Computed values

Q: What does scalar-relativistic PBE0 give for a single gas-phase pair of neutral Ne and Sb atoms (lowest electronic state found, relative to the separated-atom limit) (remark: not checked against measurements)?
A: The interaction energy (0.5 Å apart) is 999.5 eV, the interaction energy (0.6 Å apart) is 568.4 eV, the interaction energy (0.7 Å apart) is 346.5 eV, the interaction energy (0.8 Å apart) is 222.3 eV, the interaction energy (0.9 Å apart) is 143.0 eV and the interaction energy (1 Å apart) is 89.67 eV.